According to DFT (PBEsol), IrCsSe2 (space group P6_3/mmc, #194) (using the CsIrS2 cell parameters) has a static permittivity of 12.5. According to DFT (PBEsol), GaPt6Nb (space group P4/mmm, #123) has a density of 18.32 g/cm³, a mean distance to the nearest neighbour of 2.761 Å, a lattice constant a of 3.929 Å, a lattice constant c of 7.829 Å and a mean distance from the Pt site to its 12 nearest neighbours of 2.775 Å. According to hybrid DFT (HSE06), Cs2Sn2Br2Cl3I (space group Amm2) has a computed band gap of 1.71 eV. According to MACE-MPA-0 (machine-learned potential), Au2Pt3 (space group R-3m, #166) (+4.5% [11-20]/[0001] shear strain) has an energy relative to the unstrained cell of 2.996 meV/atom and a shear stress of 1.295 GPa. According to LDA+SOC, rock-salt sodium bromide has a mean electron mass of 0.30 electron masses. At the DFT (PBEsol) level, β-HfMo2O8 (space group C2/c) (+2% biaxial strain in the (001) plane) (remark: without LO-TO splitting) shows a top optical phonon of 1005 cm⁻¹. According to DFT (PBEsol), ZnHg4S3Se2 (space group R3m, #160) has a bulk modulus of 59 GPa. According to DFT-LDA, VAu3Se4 (space group P-43m, #215) has an energy of formation of -0.19 eV per atom. According to DFT (r2SCAN), Sn3Ca2As (space group Cm, #8) has a density of 5.230 g/cm³, a mean distance to the nearest neighbour of 2.905 Å, a lattice constant a of 9.413 Å, a lattice constant b of 8.531 Å, a lattice constant c of 8.302 Å and a β of the conventional cell of 103.1 °. At the r2SCAN+SOC level, ZnPt2Rh (space group Cmmm, #65) ((001) biaxial strain, ε = -1.5%) shows a volume of 14.1 Å³ per atom. At the hybrid DFT (HSE06) level, Zn4MgS3Se2 (space group R3m, #160) shows a computed smallest direct gap of 2.726 eV. According to optB86b-vdW, Ni2ZrLa (space group Amm2, #38) (remark: doubtful: it includes the strain energy of another functional's geometry) has an energy of formation of -0.31 eV per atom.